First-principles data

monoclinic BiO₂ in C2/c, monoclinic by r²SCAN -> formation energy -1.10 eV per atom
(1 0 0) cubic Ba₂ZrTaO₆ surface in Fm3̄m, cubic by r²SCAN -> WF 2.01 eV
tetragonal Ba₃PtAu₂Al₉ in P4/nmm, tetragonal by r²SCAN -> formation energy -0.55 eV per atom
PbHf6Ta2Sb4S24 in P-31m by r²SCAN -> bulk modulus B 25 GPa
monoclinic TlMg₁₅ScSi₇O₃₂ in Cm, monoclinic by r²SCAN0 -> ρ 4.08 g/cm3, formation energy with respect to competing phases 70 meV atom⁻¹
Rb2NaNbO4 in Pmmn by HSE06 -> V/N 20.4 Å³/atom
tetragonal Mn₂₀Co₅₉ in I4̄, tetragonal by r²SCAN -> highest magnetic moment on any atom 3.47 μB, μ0M 2.29 T, magnitude of the spin polarization at the Fermi level 52 %, magnetic energy difference ΔE = E_other − EFM (lowest-energy other order) 49 meV per magnetic atom
(101̄1) hexagonal SrAuAl surface in P6̄m2, hexagonal by r²SCAN -> surface formation energy 0.72 J/m²
hexagonal Zr₂W₃Si in P6₃/mmc, hexagonal by r²SCAN -> bulk modulus B 203 GPa
tetragonal CdInP₂ in P4̄m2, tetragonal by r²SCAN+rVV10 -> ρ 4.77 g/cm3, atomisation energy per atom 2.81 eV per atom, DOS(EF) 0.458 per eV per atom
RbCu2VS4 in Ama2, (010) surface by r²SCAN -> ionization energy 4.34 eV
orthorhombic NiCu₂ in Immm, orthorhombic by r²SCAN -> bulk modulus B 186 GPa